Computed values

cubic HfN in Fm-3m (sheared along [1-10] on (110), cell otherwise free to relax) was studied in r²SCAN, where its normal strain ε<sub>n</sub> across the shear plane at γ = 1.4% equals 0.0 %, its normal strain ε<sub>n</sub> across the shear plane at γ = 3.5% equals 0.2 % and its normal strain ε<sub>n</sub> across the shear plane at γ = 7% equals 0.8 %.
Within LAK on r²SCAN geometries, an O atom (of a hydroxyl; neighbours Ga at 1.94 Å (which has 5 O), In at 2.31 Å (4 O), In at 2.52 Å (6 O); H at 0.992 Å; 0.99 Å from the defect) at interstitial H (charge -1; as a hydroxyl; nearest metals Ga at 2.5 Å, In at 2.7 Å, In at 2.9 Å, In at 2.9 Å and In at 2.9 Å) in amorphous In-Ga-Zn oxide (In:Ga:Zn = 10:1:1) (remark: such values missed their lab check; a learned potential made the glass; metals trap two of the electrons, and in HSE06 such forms are almost never as stable as charge +1) is found to have a NQCC C_Q for ¹⁷O of -5.13 MHz and a η<sub>Q</sub> of 0.63.